1. AlFI2 adsorbed on Al-terminated NiAl(100): rev-vdW-DF2 (remark: this method missed its lab check) energy of adsorption (negative = exothermic) -3.00 eV, E$_{form}$ using solid Al and HF, HI and H$_{2}$ gases as references -6.04 eV
2. amorphous phase of In-Ga-Zn-O with 1:3:6 cation stoichiometry, O atom (bonded to 2 Ga and 1 Zn; 3.02 Å from the defect) at an O vacancy with one H 2.3 Å away (charge -1; as H on metal; the missing O was bonded to 1 Ga and 3 Zn; the metals nearest to the vacant site are Ga at 1.5 Å, Zn at 1.7 Å, Zn at 1.7 Å, Zn at 2.6 Å and In at 3.4 Å): HSE06 on r²SCAN geometries (remark: such values missed their lab check; a learned potential made the glass; metals trap two of the electrons, and in HSE06 such forms are almost never as stable as charge +1) NQCC C_Q for ¹⁷O 4.79 MHz
3. clean Mo(110) surface, N atom (bonded to 2 C and Si, and to Mo of the surface) of intact adsorbed SiH3(NEt2), coverage 0.89 per nm²: r²SCAN+rVV10 (remark: at best metastable, as a reacted form is lower) nitrogen–carbon bond length 1.49 Å, nitrogen–silicon bond length 1.85 Å, N(adsorbate)-Mo(surface) bond distance 2.33 Å, height relative to the topmost heavy atom of the surface before adsorption 2.4 Å
4. clean β-Ga$_{2}$O$_{3}$(010) surface, C atom (bonded to H and 2 O, and to O of the surface) of intact adsorbed HCOOH, coverage 0.73 per nm²: r²SCAN+rVV10 (remark: the surface is metastable, as it has a lower form; at best metastable, as a reacted form is lower; a bond of the surface opens) carbon–hydrogen bond length 1.10 Å, minimum C–O bond length 1.34 Å, max. C-O bond distance 1.41 Å, C(adsorbate)-O(surface) bond distance 1.46 Å, height relative to the topmost heavy atom of the surface before adsorption 1.3 Å
5. O interstitial near the interface of noncrystalline SiO$_{2}$ on noncrystalline InGaZnO$_{4}$ (model 2), 6.3 Å into the amorphous InGaZnO4 from interface 2, bonded to 1 Ga + 1 In + 1 Zn at charge +2, bonded to 1 Ga + 1 In + 1 Zn at charge -2: TASK (remark: one site in one model; the glass itself may hold the carrier; the defect moves or rebonds away from this site; not converged with the cell's size; its depth differs with its charge; the same calculation in HSE06 missed its lab check) thermodynamic transition level ε(0/-2) relative to the valence band maximum of amorphous InGaZnO$_{4}$ 0.70 eV
6. hydroxylated α-Al$_{2}$O$_{3}$(0001) termination with 15.3 μ-OH/nm², C atom (in a molecule with no bond to the surface; bonded to 3 C and Hf; one of 2 alike) of intact adsorbed Hf(MeCp)2Me(OMe), coverage 0.73 per nm²: r²SCAN ΔSCF on r²SCAN+rVV10 geometries (remark: its lab check passed, but had no case like this) C 1s core-level binding energy (CLBE, from the surface's pre-adsorption vacuum level, aligned to one measured peak) 289.15 eV
7. MoOBr adsorbate on Mo$_{5}$Si$_{3}$(110), Si-terminated: rev-vdW-DF2 (remark: this method missed its lab check) energy of adsorption (negative = exothermic) -5.16 eV, E$_{form}$ using solid Mo and HBr, H$_{2}$O and H$_{2}$ gases as references -1.76 eV
8. MoC (P-6m2), $\mathrm{Re_{Mo}}$, rich limits set by the pure elements or spontaneous vacancies, ignoring other compounds: r2SCAN meta-GGA (remark: not checked against measurements) solution energy of Re under Mo-rich conditions, relative to bulk Re 0.00 eV, solution energy of Re under C-rich conditions, relative to bulk Re -0.43 eV
9. O$_{3}$ adsorbed on the clean GaP(110) surface, coverage 0.80 per nm², reacted: split into O (on Ga and P), PO (with P from the surface, on Ga) and O (on Ga), 2 O-O bonds opened: ωB97M-V//r²SCAN+rVV10 (remark: the same calculation in r2SCAN+rVV10 missed its lab check) reaction energy for chemisorption from the gas, with reaction at the surface (negative = exothermic) -11.59 eV
10. ordered Hf$_{0.5}$Zr$_{0.5}$O$_{2}$ (Pc), $\mathrm{Sc_{Hf}}$-$\mathrm{La_{Zr}}$ complex, polar orthorhombic phase, Hf and Zr in alternate (001) planes, charge -1, spin 1/2, about C1 symmetry, nucleus: O with 1 O at 2.09 Å, 1 Sc at 2.09 Å, 1 Zr at 2.09 Å and 1 La at 2.31 Å, with the most spin: HSE06 hybrid DFT (remark: this charge is never the stable one) smallest-magnitude principal value of the ¹⁷O hyperfine tensor 26.1 MHz, principal component of A(¹⁷O) with the second-largest magnitude 27.4 MHz, ¹⁷O HFC principal value A$_{ii}$ (greatest in magnitude) -240 MHz, A$_{iso}$^core(¹⁷O) 76.5 MHz
11. the gas-phase dissociative ionization e⁻ + MgCp(NHtBu) → MgCp + NHtBu⁺ (rearranged) + 2 e⁻: r²SCAN-D4//ωB97X-D3(BJ) (remark: not checked against measurements) thermodynamic energy threshold E$_{thr}$ at 0 K 8.09 eV
12. the reaction CH3OH* → CH2OH* + H* on Si-terminated ZrSi2(021) (axes c < a < b): rev-vdW-DF2 (remark: this method missed its lab check) transition-state energy relative to the adsorbed reactant 1.43 eV, transition-state level on the energy profile, with the gas-phase reactant as zero 0.69 eV
13. the reaction SiI2OC(CH3)(CHC(CH3)(O))* → acac* + SiI2* on Ni/Si-terminated NiSi(010) (axes b < a < c), acac: acetylacetonate: optB88-vdW//rev-vdW-DF2 (remark: the same calculation in rev-vdW-DF2 missed its lab check; the saddle has no imaginary mode on a rigid slab; the barrier may be too low, as DFT didn't follow the whole path) transition-state energy relative to the adsorbed reactant 0.88 eV
14. a-InGaZnO$_{4}$ surface at a coverage of 6.9 OH/nm², band of the Ga-O stretch of OH bonded to Ga (one mode per cell) at the reacting site after the step O-AlCl2* + H2O → O-AlCl(OH)* + HCl (earlier: AlCl3 monomer binds at O-H and loses Cl as HCl), 1.2 nm² cell: rev-vdW-DF2 (remark: not checked against measurements; one small patch, and a learned potential made the glass; the product may have lower forms) IR intensity per cell with the field normal to the surface 11 km/mol
15. AlAs (F-43m), Al-site Cu at the 30° As-core Shockley partial, Burgers vector 1/6⟨112⟩, line along ⟨110⟩, glide plane (111), core structure: glide set, with its core atoms paired along the line, one defect per 16.1 Å of line: HSE06 on r²SCAN geometries (remark: not checked against measurements; includes the potential of a charged line, which depends on the cell) charge transition level ε(-1/-2) at the dislocation core, relative to the bulk VBM 1.21 eV
16. (111) surface of nickel with one adatom, reaction Ni* + 2 HCl(g) + 2 CO(g) → NiCl2(CO)2(g) + H2(g) at the added Ni atom (originally bonded to 3 Ni), 1.30 nm² cell: RPBE//r²SCAN+rVV10 (remark: not checked against measurements) overall energy of reaction per atom etched -1.73 eV
17. InP, $\mathrm{Si_{In}}$-$\mathrm{O_{P}}$ complex, in its lowest form at each charge: r2SCAN meta-GGA V$_{rel}$ (q = 0) -33.8 Å3, (dE_f/dε_∥)_min over orientations, (001) biaxial strain, tension positive, q = 0 62 meV/%, (dE_f/dε_∥)_max over orientations, (001) biaxial strain, tension positive, q = 0 267 meV/%, dE_f/dε for uniaxial stress ∥ [110] (ε > 0 in tension, q = 0, min. over orientations) -2 meV/%, highest slope of formation energy vs. tensile strain among defect orientations, uniaxial stress along [110], charge 0 154 meV/%
18. Ta$_{2}$C (P-3m1), Sb diffusing interstitially: optB86b-vdW on r²SCAN geometries (remark: not checked against measurements) migration barrier within the (001) plane 3.22 eV, E$_{m}$ (3D), upper bound 4.05 eV, dissolution energy of Sb at the rate-limiting saddle point (reference: bulk antimony) 11.32 eV, relative energy of the true interstitial configuration, referenced to the most stable configuration with the atom on a host site 1.10 eV, direct interstitial hopping barrier (no intermediate substitutional configuration) 2.12 eV
19. amorphous In-Ga-Zn oxide (In:Ga:Zn = 3:2:1), O atom (neighbours Ga at 1.85 Å (which has 4 O), In at 2.21 Å (6 O), In at 2.21 Å (6 O), Ga at 2.22 Å (5 O)), defect-free, quenched sample 4, 1 eV broadening, energy scale calibrated to ZnO's measured peak: r²SCAN with half a core hole (remark: not checked against measurements; a learned potential made the glass) cross section at the 1st of 3 maxima in the O K-edge NEXAFS spectrum 0.88 Mb, absolute height of the 2nd of 3 peaks in the oxygen K-edge absorption spectrum 1.12 Mb, oxygen K-edge X-ray absorption cross section at peak 3 of 3 0.63 Mb
20. saddle point for N diffusing into stepped Ru(10-15), the most weakly bound atom of an adsorbed layer of 9.9 N atoms/nm² (10 per cell), with the others left on the surface, between its most stable site on the surface and that up to 2.15 Å deep: rev-vdW-DF2 (remark: the saddle leads to a state with another adatom moved) N z-coordinate relative to the top atoms of the clean slab (positive towards vacuum) -0.73 Å, minimum N–Ru interatomic distance 1.86 Å, distance d_N–N to the nearest neighbouring N of the overlayer 2.73 Å, AIM atomic charge q_N -0.88 e
21. amorphous ternary oxide containing indium and gallium in a mole ratio of 1 to 2, Ga atom (bonded to 4 O; 2.89 Å from the defect) at interstitial H (charge -1; as H on metal; nearest metals Ga at 1.6 Å, Ga at 2.0 Å, Ga at 2.9 Å, Ga at 3.0 Å and In at 3.1 Å): LAK on r²SCAN geometries (remark: such values missed their lab check; a learned potential made the glass; usually not the lowest form at this charge) NQCC C_Q for Ga-71 13.9 MHz
22. a shorted capacitor of polar (Pca21) HfO2 (001) between Si-ended WSi2(001) electrodes, 8 cation planes thick, tetragonal WSi2 strained to fit the film, abrupt single-domain model, polarization counted from cubic fluorite: LDA on r²SCAN+rVV10 geometries (remark: the same calculation in r2SCAN+rVV10 missed its lab check; includes any change in the interface's bonding) ferroelectric modulation of the electron barrier height (polarisation away from minus towards the electrode) -0.91 eV
23. bare RuAl(110), ordered monolayer of the alcohol C12H26O (R-OH → RO* + ½ H2, R = dodecyl): BEEF-vdW on rev-vdW-DF2 geometries (remark: this kind of calculation missed its lab check; r2SCAN+rVV10's magnetism here may be an artefact) optimal packing density among 3.19, 3.99 and 5.32 (lowest energy per molecule) 3.99 molecules/nm²
24. MFM capacitor at V = 0 (film: Pca21 Hf$_{0.5}$Zr$_{0.5}$O$_{2}$ (001), both electrodes: Mo (110)), 8 cation planes thick, ordered alloy, bcc Mo strained to fit the film, abrupt single-domain model, polarization counted from cubic fluorite, with Ti in place of the metal of the electrode's first plane at its top interface, polarized toward the top interface: LDA on r²SCAN+rVV10 geometries (remark: not checked against measurements; a band edge is near the Fermi level in r2SCAN+rVV10, so carriers may spill into the film) electric field across the film thickness (negative when opposing the polarisation) -5.3 MV/cm
25. Ru2Al3 (I4/mmm), P trapped at a vacancy of Ru, P next to 4 Ru and 5 Al, one Al atom moved from its own site to a site of Ru: r2SCAN meta-GGA QTAIM atomic charge q(P) -0.76 e, P Bader volume 15.6 Å3
26. restructured amorphous SiO$_{2}$ surface bearing OH groups following uptake of 5.5 HF per nm², reaction HF(g) → HF(surface, split or whole), 1.45 nm² cell: r²SCAN+rVV10 (remark: not checked against measurements; a rebuilt layer, which a real surface needn't reach; one patch of a glass that a learned potential made) ΔE$_{r}$ averaged over the coverage interval starting at 4.1 nm⁻² and ending at this coverage -0.84 eV
27. amorphous MgAl2O4, one H2 molecule, at one cell's bottleneck, in a ring of 2 Al, 2 Mg and 4 O atoms, centred 1.18 Å from the nearest atom of the undisturbed glass, closest contact H to Mg 1.86 Å, at the transition state: r²SCAN+rVV10 (remark: a learned potential made the glass; bonds of the glass change) highest harmonic frequency of the guest (host atoms fixed) 4000 cm⁻¹, 2nd largest harmonic wavenumber of the guest species with the host immobilized 1350 cm⁻¹, harmonic vibrational frequency of the guest's 3rd highest mode with the glass atoms frozen 1110 cm⁻¹, 4th highest harmonic eigenfrequency of the guest with the glass immobilised 790 cm⁻¹, 5th highest harmonic eigenfrequency of the guest with the glass immobilised 670 cm⁻¹
28. the reactant complex of the gas-phase ligand exchange TaH(CH3O)4 + BH3 → TaH2(CH3O)3 + BH2OCH3, singlet: ωB97M-V//ωB97X-D3(BJ) (remark: not checked against measurements) ΔH(298 K) relative to separated reactants -158.0 kJ/mol
29. gaseous Cu(nacnac)(PF3)⁻, doublet, anion of: (N,N'-dimethyl-2,4-pentanediiminato)(trifluorophosphine)copper: ωB97X-D3(BJ) Hirshfeld charge of the copper atom 0.30 e, Hirshfeld charge on the N,N'-dimethyl-2,4-pentanediiminato ligand -0.60 e, PF3 ligand charge (Hirshfeld) -0.70 e, Cu Hirshfeld spin population 0.09, Hirshfeld spin population on the N,N'-dimethyl-2,4-pentanediiminato ligand 0.02, Hirshfeld spin population of the PF3 ligand 0.90
30. Ti$_{2}$N (P4$_{2}$/mnm), $\mathrm{Cd_{i}}$: r2SCAN meta-GGA (remark: not checked against measurements) solution energy of Cd relative to bulk Cd 6.42 eV
31. single Hf atom on freestanding 1T-HfSe$_{2}$ monolayer with one Se vacancy in the top Se layer: r²SCAN+rVV10 (remark: not checked against measurements; may not be converged; a trap on the path costs more to leave) through-layer migration barrier for an atom landing on the upper face, relative to its landing site 1.79 eV, out-of-plane diffusion barrier across the sheet from the bottom side, from the landing site 1.87 eV
32. Ag (Fm-3m), free-standing 1.19 nm thick (111) film, 5 atomic layers, with 6.9 F atoms/nm² adsorbed in an ordered layer on the top face: r2SCAN meta-GGA perpendicular offset Δz of F above the highest-lying atom of the film 1.43 Å, d$_{min}$(F_ads–Ag) 2.19 Å